Computed values

[r2SCAN] IrNa4O6Sb [C2, #5]: valence-band separation Ev1 − Ev2 = 0.03 eV
[r2SCAN] Ag2O7S2 [P-1, #2]: valence-band separation Ev1 − Ev2 = 0.04 eV
[r²SCAN+rVV10] Cl3IK2Pd [Amm2, #38]: valence-band separation Ev1 − Ev2 = 0.66 eV
[r²SCAN+rVV10] (NH4)2C4O4 [P21/c]: valence-band separation Ev1 − Ev2 = 0.00 eV
[r2SCAN] CaO6SnW [P-31c, #163]: valence-band separation Ev1 − Ev2 = 0.00 eV
[r²SCAN+rVV10] Rb3SiTe3 [C2/m]: valence-band separation Ev1 − Ev2 = 0.16 eV
[r²SCAN+rVV10] CsHgAuS2 [Cmme]: valence-band separation Ev1 − Ev2 = 0.16 eV
[r²SCAN+rVV10] BN [P6_3/mmc, #194]: valence-band separation Ev1 − Ev2 = 0.63 eV
[r²SCAN+rVV10] C8H6O4 [P-1, #2]: valence-band separation Ev1 − Ev2 = 0.08 eV
[r2SCAN] Li6STe2 [I4/mmm, #139]: valence-band separation Ev1 − Ev2 = 0.00 eV
[r2SCAN] AgCl6LaLi2 [R3, #146]: valence-band separation Ev1 − Ev2 = 0.00 eV
[r2SCAN] Bi2O11Sr6 [P1, #1]: valence-band separation Ev1 − Ev2 = 0.01 eV